Q: What does r2SCAN+rVV10 give for Bi2NdRb3S6 [C2/m]?
A: The rubidium 4p occupation number per atom is 6.0, the band center ε_4p − E_VBM of occupied Rb states is -10.32 eV, the neodymium 5d occupation number per atom is 1.8, the bismuth 6s occupation number per atom is 2.0, the band center ε_6s − E_VBM of occupied Bi states is -9.47 eV and the bismuth 6p occupation number per atom is 2.1.

Task: estimate the DFT-r2SCAN result for Rh4Sr3As4 [Pmmm].
Answer: small-sphere absorption in water over the 400–700 nm range 22 μm²/μm³ and small-sphere absorption in water over the 700–1350 nm range 6.5 μm²/μm³